First-principles data

- MgTi(BO₃)₂ (space group R3̄, rhombohedral): r²SCAN+U average linear thermal expansion coefficient at 300 K from r2SCAN+U in the full quasi-harmonic approximation 7.6 10⁻⁶/K, fraction of the positive contribution to thermal expansion canceled by modes with negative Grüneisen parameters at 300 K (r2SCAN+U) 0.00 %, ratio of lattice thermal conductivity to linear thermal expansion coefficient at 300 K (r2SCAN+U) 1.86 MW/m
- FeCrO₃ (space group R3c, rhombohedral): r²SCAN+U average linear thermal expansion coefficient at 300 K from r2SCAN+U in the full quasi-harmonic approximation 5.7 10⁻⁶/K, fraction of the positive contribution to thermal expansion canceled by modes with negative Grüneisen parameters at 300 K (r2SCAN+U) 0.00 %
- AlTiBO₅ (space group P2₁/c, monoclinic): r²SCAN+U average linear thermal expansion coefficient at 300 K from r2SCAN+U in the full quasi-harmonic approximation 4.9 10⁻⁶/K, fraction of the positive contribution to thermal expansion canceled by modes with negative Grüneisen parameters at 300 K (r2SCAN+U) 0.00 %
- Mo2Si2O7 (space group C2/m): r²SCAN+U average linear thermal expansion coefficient at 300 K from r2SCAN+U in the full quasi-harmonic approximation 1.8 10⁻⁶/K, fraction of the positive contribution to thermal expansion canceled by modes with negative Grüneisen parameters at 300 K (r2SCAN+U) 38 %, thermoelastic relaxation strength Δ_TE (r2SCAN+U, T = 300 K) 0.63 parts per thousand
- Pt₂TiO₆ (space group P4₂/mnm, tetragonal): r²SCAN+U average linear thermal expansion coefficient at 300 K from r2SCAN+U in the full quasi-harmonic approximation 3.3 10⁻⁶/K, fraction of the positive contribution to thermal expansion canceled by modes with negative Grüneisen parameters at 300 K (r2SCAN+U) 10 %, ratio of lattice thermal conductivity to linear thermal expansion coefficient at 300 K (r2SCAN+U) 9.14 MW/m
- La₂Ti₂O₇ (space group P2₁, monoclinic): r²SCAN+U average linear thermal expansion coefficient at 300 K from r2SCAN+U in the full quasi-harmonic approximation 8.8 10⁻⁶/K, fraction of the positive contribution to thermal expansion canceled by modes with negative Grüneisen parameters at 300 K (r2SCAN+U) 0.00 %
- PtTiO₄ (space group Cmmm, orthorhombic): r²SCAN+U average linear thermal expansion coefficient at 300 K from r2SCAN+U in the full quasi-harmonic approximation 4.9 10⁻⁶/K, fraction of the positive contribution to thermal expansion canceled by modes with negative Grüneisen parameters at 300 K (r2SCAN+U) 4 %, ratio of lattice thermal conductivity to linear thermal expansion coefficient at 300 K (r2SCAN+U) 6.15 MW/m